The (20-1) surface of Pd4Ge (P-1) was studied in RPBE, where its surface energy equals 1.0 J/m2. Within r²SCAN, Li2 Ni1 Si1 (111) (F-43m) (spin-paired calculation) is found to have a surface energy of 0.8 J/m2. Within r²SCAN, Au3 Rh2 Y3 (11-21) (P-62m) is found to have a surface energy of 1.1 J/m2. Within r²SCAN, Al2 Ir3 Ti3 (01-15) (R3m) is found to have a surface energy of 2.3 J/m2. Bi1 Cu5 Y12 (110) (Immm) was studied in r²SCAN, where its surface energy equals 1.0 J/m2. Au16 Cr1 Y15 (311) (Fm-3m) was studied in r²SCAN, where its surface energy equals 1.2 J/m2. Within r²SCAN, Al2 C1 Nb3 (111) (P4132) is found to have a surface energy of 2.5 J/m2. Ge1 In2 N4 Zn1 (102) (I-42m) was studied in r2SCAN+rVV10, where its surface energy equals 1.9 J/m2. The (01-12) surface of ZnSnBiAs (R3m) was studied in r2SCAN+rVV10, where its surface energy equals 0.5 J/m2. Within r2SCAN+rVV10, Al1 Cl6 Mn1 (10-1) (C2) is found to have a surface energy of 0.2 J/m2. Within GGA-PBEsol, Ge1 N1 Sc2 (20-21) (P63/mmc) is found to have a surface energy of 1.5 J/m2. Ac4 Pt3 Te1 (10-12) (P63/mmc) was studied in r²SCAN, where its surface energy equals 0.9 J/m2. Fe5 Ga2 Mn5 (311) (C2/m) was studied in r²SCAN, where its surface energy equals 1.8 J/m2. B1 Rh3 Zr1 (221) (Pm-3m) was studied in r²SCAN, where its surface energy equals 2.4 J/m2. Within r²SCAN, Ba1 Cd2 O3 (031) (Pmmn) is found to have a surface energy of 0.8 J/m2. Cu1 Rb1 Te2 (201) (P4/nmm) was studied in r2SCAN+rVV10, where its surface energy equals 0.3 J/m2. Within r²SCAN, the (100) surface of K4Na2Si6O15 (C2/c) is found to have a surface energy of 0.7 J/m2. The (012) surface of Ca3CuAg (Pmc21) was studied in r2SCAN+rVV10, where its surface energy equals 0.8 J/m2. Within r²SCAN, the (11-22) surface of KZnP (P63/mmc) is found to have a surface energy of 0.6 J/m2. Al1 Ir3 Sc2 (151) (Cmmm) was studied in r²SCAN, where its surface energy equals 2.2 J/m2. Au6 Cu5 (100) (Immm) was studied in r²SCAN, where its surface energy equals 1.2 J/m2. Mg1 Te3 Zn2 (13-3) (Cc) was studied in r²SCAN, where its surface energy equals 0.3 J/m2. The (010) surface of TeSe (P1) was studied in r2SCAN+rVV10, where its surface energy equals 0.2 J/m2. Fe1 Pt1 Sb4 (100) (P21/c) was studied in r²SCAN, where its surface energy equals 0.7 J/m2.